r2SCAN meta-GGA run on KSrRh4As4 (P4/mmm) finished: modulus of rigidity (G) = 33 GPa, Young's modulus = 85 GPa
an optimally tuned hybrid (PBE-based) run on BaSrAu4O4 (I-4m2) finished: tuned short-range Fock exchange fraction α = 31.7 %, spread Ω of the Wannier function used in the optimal tuning = 1.27 Å²
r2SCAN+U run on chromium neptunium oxide CrNpO6 (P42/m) finished: energy relative to the most stable decomposition products = 13 meV/atom
r2SCAN meta-GGA run on SrY2Sc2O7 (I4/mmm) finished: net spin moment = 0.0 Bohr magnetons per atom
HSE06 hybrid DFT run on CsSiON (Pca21) finished: computed Eg^dir = 3.87 eV
DFT (PBE) run on vanadium chromium silicide V2CrSi (P42/mmc) finished: average volume per atom = 12 Å^3/atom
r2SCAN+rVV10 run on lanthanum scandium selenide LaScSe3 (Pnma) finished: average volume per atom = 26 Å^3/atom
r2SCAN+U run on CeAl2PuO6 (I-42m) finished: E_f = -3.6 eV/atom
DFT (PBE) run on neptunium rhodium silicide NpRh2Si2 (I4/mmm) finished: average volume per atom = 17 Å^3/atom
r2SCAN+rVV10 run on ordered PdBr0.4Cl1.6 (C2/m) finished: ρ = 4.66 g/cm^3, energy relative to the most stable decomposition products = 28 meV/atom, cohesive energy = 3.00 eV/atom
r2SCAN meta-GGA run on chromium chloride CrCl2 (P4/mbm) finished: E_f = -1.3 eV/atom [measured: CrCl2 (Pnnm): formation enthalpy = -97 kcal/mol (298 K)]
an optimally tuned hybrid (PBE-based, with a spin-orbit correction) run on cesium rubidium chloride Cs2RbCl3 (P-3m1) finished: computed direct–fundamental bandgap difference (optimally tuned hybrid functional) = 0.00 eV